Computed values

According to r2SCAN, neutral oxygen at an interstitial site in Ni8Fe4Y (space group No. 12) (simulation box of 26 atoms) has an average DOS within approximately ±0.4 eV of the Fermi level of 0.706 states/eV per atom, an electron spin polarization in an energy window around EF of -57.30 %, a total spin magnetic moment of the cell of 33.11 μ_B and a largest single-site spin moment (m_max) of 2.936 μ_B.

According to optB86b-vdW, Mn substituting for Cr (site 2 of 3) in Cr3WMo2C6 (space group P3m1) (16.7% Mn) has an average DOS within approximately ±0.4 eV of the Fermi level of 0.351 states/eV per atom.

At the vdW-DF-C09 level, a gold substitutional on cobalt in SnCoLa5 (space group No. 123) (1 out of 4) shows an average DOS within approximately ±0.4 eV of the Fermi level of 1.194 states/eV per atom.

According to r2SCAN, Ta substituting for Nb in TiNbCo4Ag2 (space group P-4m2) (1 in 4) (remark: doubtful) has an average DOS within approximately ±0.4 eV of the Fermi level of 0.641 states/eV per atom, an electron spin polarization in an energy window around EF of -23.55 %, a total spin magnetic moment of the cell of 3.47 μ_B and a largest single-site spin moment (m_max) of 1.278 μ_B.

At the SOGGA level, neutral hydrogen at an interstitial site in Sn2Si3 (space group No. 8) (simulation box of 30 atoms) shows an average DOS within approximately ±0.4 eV of the Fermi level of 0.148 states/eV per atom.

At the r2SCAN+SOC level, a neutral carbon vacancy (site 2 of 3) in Ta5HfC6 (space group No. 164) (simulation box of 48 atoms) shows an average DOS within approximately ±0.4 eV of the Fermi level of 0.292 states/eV per atom.

According to r2SCAN, a nickel substitutional on cobalt (12-fold site) in Co4N (space group No. 221) (1 out of 32) has an average DOS within approximately ±0.4 eV of the Fermi level of 0.923 states/eV per atom, an electron spin polarization in an energy window around EF of -80.08 %, a total spin magnetic moment of the cell of 52.9 μ_B and a largest single-site spin moment (m_max) of 2.089 μ_B.

According to r2SCAN+SOC, a tin substitutional on silicon (next to 6 Pt and 3 Ti) in Pt4Ti3Si4 (space group No. 12) (1 out of 12) has an average DOS within approximately ±0.4 eV of the Fermi level of 0.501 states/eV per atom.

According to r2SCAN, a neutral silicon vacancy (4-fold site) in RuSrSi3 (space group No. 107) (simulation box of 25 atoms) has an average DOS within approximately ±0.4 eV of the Fermi level of 0.490 states/eV per atom.

According to MS-B86bl, a tin substitutional on indium in InSc2C (space group No. 166) (1 out of 7) has an average DOS within approximately ±0.4 eV of the Fermi level of 0.437 states/eV per atom.

At the PBEsol level, a neutral silver vacancy in Al7Ag2La2Sr (space group No. 12) (simulation box of 36 atoms) shows an average DOS within approximately ±0.4 eV of the Fermi level of 0.472 states/eV per atom.

According to HSE06, Hf6SiBi2 (space group No. 157) has an average DOS within approximately ±0.4 eV of the Fermi level of 0.400 states/eV per atom.

At the PBEsol level, Sn3InAl4Cu4Sc4 (space group No. 71) shows an average DOS within approximately ±0.4 eV of the Fermi level of 0.398 states/eV per atom, a G_VRH of 59.43 GPa, a Young's modulus (Voigt–Reuss–Hill average) of 147.1 GPa, a highest zone-center phonon frequency of the computed cell of 335.0 cm⁻¹, a ΔE_mix vs. Pmmm ScCuAlSn and Pmmm ScCuAlIn of -4.532 meV per atom and a Poisson's ratio from the Hill-averaged bulk and shear moduli of 0.238.

According to TM, ScSrP (space group No. 129) has an average DOS within approximately ±0.4 eV of the Fermi level of 0.870 states/eV per atom.

At the r2SCAN level, Ba3Ti4O9 (space group R-3m) shows an average DOS within approximately ±0.4 eV of the Fermi level of 0.327 states/eV per atom, an electron spin polarization in an energy window around EF of 60.40 % and a largest single-site spin moment (m_max) of 0.710 μ_B.

At the PBEsol level, W3As5Br (space group C2/m) (close pair) shows an average DOS within approximately ±0.4 eV of the Fermi level of 0.445 states/eV per atom and an energy of the pair relative to the two isolated defects of -1.470 eV.

According to rev-vdW-DF2, WTiMo2Te8 (space group P-6m2) has an average DOS within approximately ±0.4 eV of the Fermi level of 0.276 states/eV per atom.

According to r2SCAN+SOC, a germanium substitutional on carbon in H-phase AlTi2C (1 out of 8) has an average DOS within approximately ±0.4 eV of the Fermi level of 0.404 states/eV per atom.

At the r2SCAN+rVV10 level, W substituting for V in VPtGa (space group Cmcm) (1 in 8) shows an average DOS within approximately ±0.4 eV of the Fermi level of 0.607 states/eV per atom, an electron spin polarization in an energy window around EF of 2.97 %, a total spin magnetic moment of the cell of 0.783 μ_B and a largest single-site spin moment (m_max) of 2.117 μ_B.

At the optB88-vdW level, Bi3Hf (space group No. 63) shows an average DOS within approximately ±0.4 eV of the Fermi level of 0.570 states/eV per atom.

At the r2SCAN level, a neutral niobium-on-titanium antisite defect in Nb2Ti3Ge3 (space group No. 193) (simulation box of 32 atoms) shows an average DOS within approximately ±0.4 eV of the Fermi level of 0.687 states/eV per atom.

At the HISS level, a chlorine substitutional on bromine in Cu2Ca3O4Br2 (space group No. 139) (25% Cl doping) shows an average DOS within approximately ±0.4 eV of the Fermi level of 0.115 states/eV per atom.

According to r2SCAN+D3(BJ)-ATM, a neutral nitrogen self-interstitial in AgTi2ZrN (space group No. 123) (simulation box of 30 atoms) has an average DOS within approximately ±0.4 eV of the Fermi level of 0.632 states/eV per atom.

According to r2SCAN+rVV10, a neutral sulfur vacancy (next to 3 Mn) in Mn2TaS6 (space group No. 12) (simulation box of 27 atoms) has an average DOS within approximately ±0.4 eV of the Fermi level of 0.339 states/eV per atom, an electron spin polarization in an energy window around EF of -18.07 %, a total spin magnetic moment of the cell of 19.52 μ_B and a largest single-site spin moment (m_max) of 3.555 μ_B.

At the PBEsol level, CaSc2Cu9 (space group C2/m) (remark: doubtful: the k-mesh, or the interpolation on it, may be too coarse) shows an average DOS within approximately ±0.4 eV of the Fermi level of 0.625 states/eV per atom.

At the r2SCAN+D3(BJ)+SOC level, a cadmium substitutional on indium in In2Pd9La (space group No. 123) (1 out of 4) shows an average DOS within approximately ±0.4 eV of the Fermi level of 0.642 states/eV per atom.

At the r2SCAN+SOC level, an oxygen substitutional on nitrogen in GaTi4N2 (space group No. 63) (25% O doping) shows an average DOS within approximately ±0.4 eV of the Fermi level of 0.490 states/eV per atom.

At the r2SCAN+SOC level, As substituting for Ge in HfTi9Ge6 (space group P312) (1 in 12) shows an average DOS within approximately ±0.4 eV of the Fermi level of 0.696 states/eV per atom.

At the OFR2 level, AlTa2C MAX phase shows an average DOS within approximately ±0.4 eV of the Fermi level of 0.321 states/eV per atom.

At the HISS level, a neutral N vacancy (site 5 of 7) in InGa7N7As (space group Pm) (32-atom cell) shows an average DOS within approximately ±0.4 eV of the Fermi level of 0.093 states/eV per atom.

According to r2SCAN, C substituting for O (site 2 of 3) in Fe3O4 (space group Cmcm) (1 in 24) has an average DOS within approximately ±0.4 eV of the Fermi level of 0.301 states/eV per atom, an electron spin polarization in an energy window around EF of 0.96 %, a total spin magnetic moment of the cell of 1.753 μ_B and a largest single-site spin moment (m_max) of 3.937 μ_B.

At the r2SCAN level, Sb substituting for Nb in a sheet of HfNb2Se6 (1 in 6) shows an average DOS within approximately ±0.4 eV of the Fermi level of 0.377 states/eV per atom.